According to r2SCAN+rVV10, I4/mmm HfH2(101) on Fm-3m Al(111) has a work of interfacial separation of 1.96 J m⁻², a minimum interfacial distance of 2.01 Å and a contact potential difference Φ(film) − Φ(substrate) of -0.291 eV.
At the r2SCAN+rVV10 level, Bi(0001) on TiO2(001) (anatase structure) (remark: this method failed a lab check: a work of adhesion's change between two substrates) shows a work of separation (WoS) of 0.390 J m⁻² and an interfacial work of adhesion (bounded above by 2γ of the metal) of 0.390 J m⁻².
At the r2SCAN+rVV10 level, orthorhombic YF3 (101) on top of rhombohedral BiI3 (0001) shows a work of interfacial separation of 0.198 J m⁻², a minimum interfacial distance of 3.09 Å and a potential step due to the interface dipole of 0.0628 eV.
At the r2SCAN+rVV10 level, cubic CoAl (110) on top of rhombohedral KSmS2 (0001), lattice match 2 (remark: this method failed a lab check: work of separation) shows a work of interfacial separation of 0.346 J m⁻².
At the r2SCAN+rVV10 level, hexagonal BeO (11-20) on top of monoclinic Nb2O5 (001) shows a work of interfacial separation of 1.31 J m⁻², a minimum interfacial distance of 1.58 Å and a potential step due to the interface dipole of -0.593 eV.
According to r2SCAN+rVV10, tetragonal ThOTe (001) on top of c-BN (100) has a work of interfacial separation of 0.337 J m⁻², a minimum interfacial distance of 3.16 Å and a potential step due to the interface dipole of -0.169 eV.
At the r2SCAN+rVV10 level, hexagonal Ti2AlC (0001) on top of orthorhombic Ag2BaSnSe4 (010) (remark: this method failed a lab check: work of separation) shows a work of interfacial separation of 2.84 J m⁻².
According to r2SCAN+rVV10, cubic RbI (100) on top of orthorhombic AlTaO4 (010) has a work of interfacial separation of 0.324 J m⁻², a minimum interfacial distance of 2.91 Å and a potential step due to the interface dipole of -0.526 eV.
According to r2SCAN+rVV10, cubic SiGe (110) on top of cubic RbCl (100), lattice match 4 has a work of interfacial separation of 0.193 J m⁻², a minimum interfacial distance of 3.37 Å and a potential step due to the interface dipole of 0.521 eV.
According to r2SCAN+rVV10, tetragonal La2Pd2O5 (110) on top of tetragonal SnO2 (101) has a work of interfacial separation of 1.77 J m⁻², a minimum interfacial distance of 2.08 Å and a potential step due to the interface dipole of -2.13 eV.
At the r2SCAN+rVV10 level, Fm-3m CaTe(100) on Pm-3m BaSnO3(100) shows a work of interfacial separation of 0.977 J m⁻², a minimum interfacial distance of 2.32 Å and a potential step due to the interface dipole of 0.289 eV.
According to r2SCAN+rVV10, antifluorite Li2O (111) on top of cubic BaO (100) has a work of interfacial separation of 0.673 J m⁻², a minimum interfacial distance of 1.91 Å and a potential step due to the interface dipole of 0.0957 eV.
At the r2SCAN+rVV10 level, rhombohedral Sb2Te2Se (0001) on top of monoclinic BiVO4 (010) shows a work of interfacial separation of 0.319 J m⁻², a minimum interfacial distance of 3.14 Å and a potential step due to the interface dipole of -0.404 eV.
At the r2SCAN+rVV10 level, orthorhombic YGe3 (010) on top of cubic BaNbO3 (110) shows a work of interfacial separation of 1.61 J m⁻², a minimum interfacial distance of 2.14 Å and a contact potential difference Φ(film) − Φ(substrate) of -0.420 eV.
According to r2SCAN+rVV10, tetragonal Mo5Si3 (110) on top of hexagonal Ho (0001) has a work of interfacial separation of 3.51 J m⁻², a minimum interfacial distance of 2.80 Å and a contact potential difference Φ(film) − Φ(substrate) of 1.18 eV.
According to r2SCAN+rVV10, Cmc21 BaZnF4(110) on P31c Si3N4(10-10) has a work of interfacial separation of 2.39 J m⁻², a minimum interfacial distance of 1.64 Å and a potential step due to the interface dipole of -1.55 eV.
According to r2SCAN+rVV10, Ir(001) on Bi2O3(−101) (bismite structure) (remark: this method failed a lab check: a work of adhesion's change between two substrates) has a work of separation (WoS) of 1.60 J m⁻², an interfacial work of adhesion (bounded above by 2γ of the metal) of 1.60 J m⁻² and a Young–Dupré contact angle of 123 degrees.
According to r2SCAN+rVV10, SrHfO3 (001) covered by Ti (0001) (remark: this method failed a lab check: a work of adhesion's change between two substrates) has a work of separation (WoS) of 2.36 J m⁻², an interfacial work of adhesion (bounded above by 2γ of the metal) of 2.36 J m⁻² and a Young–Dupré contact angle of 91.1 degrees.
At the r2SCAN+rVV10 level, fcc Au (111) on top of tetragonal ZrO2 (001) (remark: this method failed a lab check: work of separation) shows a work of interfacial separation of 0.637 J m⁻².
According to r2SCAN+rVV10, hexagonal Zr3Al3C5 (0001) on top of orthorhombic RuB2 (001) has a work of interfacial separation of 3.47 J m⁻², a minimum interfacial distance of 2.28 Å and a contact potential difference Φ(film) − Φ(substrate) of -0.797 eV.
According to r2SCAN+rVV10, tetragonal HgCdTe2 (001) [zincblende (100)] on top of trigonal SrMg2Sb2 (10-11) has a work of interfacial separation of 0.507 J m⁻², a minimum interfacial distance of 2.81 Å and a potential step due to the interface dipole of 0.787 eV.
According to r2SCAN+rVV10, chalcopyrite AgAlTe2 (110) on top of tetragonal LaCuOS (101) has a work of interfacial separation of 0.754 J m⁻², a minimum interfacial distance of 1.75 Å and a potential step due to the interface dipole of 0.885 eV.
According to r2SCAN+rVV10, rhombohedral BaTiO3 (11-20) on top of tetragonal InGaAs2 (100) [zincblende (110)] has a work of interfacial separation of 1.08 J m⁻², a minimum interfacial distance of 1.97 Å and a potential step due to the interface dipole of -2.18 eV.
At the r2SCAN+rVV10 level, trigonal BaMg2Sb2 (0001) on top of rhombohedral Sb2Te3 (0001) shows a work of interfacial separation of 0.407 J m⁻², a minimum interfacial distance of 3.01 Å and a potential step due to the interface dipole of -0.00328 eV.